DFT results

MACE-MPA-0 (machine-learned potential) run on SbI2, isolated sheet finished: ΔEf = -0.02 eV per atom
rev-vdW-DF2 run on Sn3SSe2 (space group Immm) finished: ΔEf = -0.51 eV per atom
DFT (PBE) run on SrCoAl4 (space group Cmcm, no. 63) finished: ΔEf = -0.28 eV per atom
r2SCAN meta-GGA run on HfOsSi (space group P-62m, no. 189) finished: ΔEf = -0.89 eV per atom
DFT (PBEsol) run on rutile WO2 (space group P4_2/mnm, no. 136) (remark: doubtful: it includes the strain energy of another functional's geometry) finished: ΔEf = -1.95 eV per atom [experiment: WO2 (monoclinic, P21/c): formation enthalpy -589.5 kJ/mol (298 K)]
DFT (PBE) run on HfVP (space group Pnma, no. 62) finished: ΔEf = -1.08 eV per atom
DFT (PBE) run on SiCO4 (space group P2, no. 3) (remark: doubtful: it includes the strain energy of another functional's geometry) finished: ΔEf = -1.77 eV per atom
DFT (PBEsol) run on zinc-blende CdO finished: ΔEf = -1.01 eV per atom [experiment: CdO (monteponite, Fm-3m): formation enthalpy -61.7 kcal/mol (298 K)]
PBE+U run on Rb3Co2Ta3O12 (space group P-62m) finished: ΔEf = -2.56 eV per atom
DFT (PBEsol) run on La3FeAl2O9 (space group Cmmm, no. 65) finished: ΔEf = -3.11 eV per atom
DFT (PBEsol) run on Ba2InTaO6 (space group Fm-3m) finished: ΔEf = -2.81 eV per atom
MACE-MPA-0 (machine-learned potential) run on Pb2GeSi (space group R3m, no. 160) finished: ΔEf = 0.21 eV per atom